{"compound": "SrLaCoO₄", "space_group": "P4/nmm", "method": "r2SCAN+U", "largest atomic moment [μB]": 2.73, "magnetisation [T]": 0.00}
{"compound": "Bi₂CoMnO₆", "space_group": "P2₁/c", "method": "r2SCAN+U", "largest atomic moment [μB]": 2.76, "magnetisation [T]": 0.59, "lead of parallel spins over the best other order [meV per magnetic atom]": 7}
{"compound": "BaTh2FeAs6", "space_group": "P21/m", "method": "DFT (r2SCAN)", "largest atomic moment [μB]": 2.95, "magnetisation [T]": 0.00, "size of the spin polarisation at Fermi level [%]": 0.0, "lead of parallel spins over the best other order [meV per magnetic atom]": -271}
{"compound": "CoB", "space_group": "P6/mmm", "method": "DFT (r2SCAN)", "largest atomic moment [μB]": 1.77, "magnetisation [T]": 0.98, "size of the spin polarisation at Fermi level [%]": 46, "lead of parallel spins over the best other order [meV per magnetic atom]": 39}
{"compound": "Mn₄SiTe₂", "space_group": "I4/mmm", "method": "r2SCAN+rVV10", "largest atomic moment [μB]": 3.94, "magnetisation [T]": 0.00}
{"compound": "spinel ZnCr₂O₄", "method": "r2SCAN+U", "largest atomic moment [μB]": 2.43, "magnetisation [T]": 0.00, "lead of parallel spins over the best other order [meV per magnetic atom]": -25}
{"compound": "Mn₂TaSn", "space_group": "Fm3̄m", "method": "DFT (r2SCAN)", "largest atomic moment [μB]": 3.35, "magnetisation [T]": 0.96, "size of the spin polarisation at Fermi level [%]": 24, "lead of parallel spins over the best other order [meV per magnetic atom]": 115}
{"compound": "CaMn₃Ru₃P₄", "space_group": "P6̄m2", "method": "DFT (r2SCAN)", "largest atomic moment [μB]": 3.32, "magnetisation [T]": 0.70, "size of the spin polarisation at Fermi level [%]": 10, "lead of parallel spins over the best other order [meV per magnetic atom]": 6.9}
{"compound": "NpGeSi", "space_group": "Cc", "method": "DFT (r2SCAN)", "largest atomic moment [μB]": 3.68, "magnetisation [T]": 0.00, "size of the spin polarisation at Fermi level [%]": 0.0, "lead of parallel spins over the best other order [meV per magnetic atom]": -25}
{"compound": "Fe11Co3Zn2", "space_group": "Pm-3m", "method": "DFT (r2SCAN)", "largest atomic moment [μB]": 2.90, "magnetisation [T]": 2.17, "size of the spin polarisation at Fermi level [%]": 54, "lead of parallel spins over the best other order [meV per magnetic atom]": 205.1}
{"compound": "CsNi2Se2", "space_group": "Cmmm", "method": "DFT (r2SCAN)", "largest atomic moment [μB]": 0.95, "magnetisation [T]": 0.00, "size of the spin polarisation at Fermi level [%]": 0.0, "lead of parallel spins over the best other order [meV per magnetic atom]": -19}
{"compound": "Fe6NiInH2", "space_group": "Fm-3m", "method": "DFT (r2SCAN)", "largest atomic moment [μB]": 2.50, "magnetisation [T]": 1.81, "size of the spin polarisation at Fermi level [%]": 50, "lead of parallel spins over the best other order [meV per magnetic atom]": 182}
{"compound": "RbGd₂F₇", "space_group": "C2/c", "method": "DFT-PBE", "largest atomic moment [μB]": 6.82, "magnetisation [T]": 0.00, "lead of parallel spins over the best other order [meV per magnetic atom]": 0.0}
{"compound": "Mn₂WO₆", "space_group": "P6₃22", "method": "r2SCAN+rVV10", "largest atomic moment [μB]": 4.19, "magnetisation [T]": 0.24, "lead of parallel spins over the best other order [meV per magnetic atom]": -40}
{"compound": "Cs₃CoF₅", "space_group": "P4̄3m", "method": "DFT (r2SCAN)", "largest atomic moment [μB]": 2.47, "magnetisation [T]": 0.15, "lead of parallel spins over the best other order [meV per magnetic atom]": 0.0}
{"compound": "PrMn₂SiC", "space_group": "Cmcm", "method": "DFT-PBE", "remark": "4f moments left out", "largest atomic moment [μB]": 1.32, "magnetisation [T]": 0.46, "size of the spin polarisation at Fermi level [%]": 5, "lead of parallel spins over the best other order [meV per magnetic atom]": 15}
{"compound": "TlBa₂NiO₅", "space_group": "Imma", "method": "r2SCAN+U", "largest atomic moment [μB]": 1.80, "magnetisation [T]": 0.00, "size of the spin polarisation at Fermi level [%]": 0.0, "lead of parallel spins over the best other order [meV per magnetic atom]": -165}
{"compound": "CoF₄", "space_group": "P2₁/c", "method": "r2SCANh", "largest atomic moment [μB]": 2.25, "magnetisation [T]": 0.57, "lead of parallel spins over the best other order [meV per magnetic atom]": 0.0}
{"compound": "MgMnRh₂", "space_group": "Fm3̄m", "method": "DFT (r2SCAN)", "largest atomic moment [μB]": 3.84, "magnetisation [T]": 0.00, "size of the spin polarisation at Fermi level [%]": 0.0, "lead of parallel spins over the best other order [meV per magnetic atom]": -147.2}
{"compound": "ScCrN₂", "space_group": "R3̄m", "method": "DFT (r2SCAN)", "largest atomic moment [μB]": 2.31, "magnetisation [T]": 0.00, "lead of parallel spins over the best other order [meV per magnetic atom]": -137}
{"compound": "RbCr₂SbTe₂", "space_group": "P6̄m2", "method": "r2SCAN+rVV10", "largest atomic moment [μB]": 3.34, "magnetisation [T]": 0.00, "size of the spin polarisation at Fermi level [%]": 0.0, "lead of parallel spins over the best other order [meV per magnetic atom]": -60}
{"compound": "CrFeSi₂", "space_group": "P2₁", "method": "DFT (r2SCAN)", "remark": "the magnetic order is undecided", "largest atomic moment [μB]": 1.50, "magnetisation [T]": 0.00, "size of the spin polarisation at Fermi level [%]": 0.0, "lead of parallel spins over the best other order [meV per magnetic atom]": -1}
{"compound": "HfMn₂", "space_group": "R3̄m", "method": "DFT (r2SCAN)", "largest atomic moment [μB]": 2.86, "magnetisation [T]": 0.53, "size of the spin polarisation at Fermi level [%]": 34, "lead of parallel spins over the best other order [meV per magnetic atom]": -108}
{"compound": "NbMnB", "space_group": "Cmcm", "method": "DFT (r2SCAN)", "largest atomic moment [μB]": 3.39, "magnetisation [T]": 0.00, "size of the spin polarisation at Fermi level [%]": 0.0, "lead of parallel spins over the best other order [meV per magnetic atom]": -55}